First-principles data

| Crystal | Space group | Theory | Density [g/cm³] | Energy above competing phases [meV/atom] | Cohesive energy [eV/atom] | States at Fermi level [per eV per atom] |
|---|---|---|---|---|---|---|
| LiNi12B6 | R-3m | DFT (r2SCAN) | 6.96 | 16 | 5.23 | 0.48 |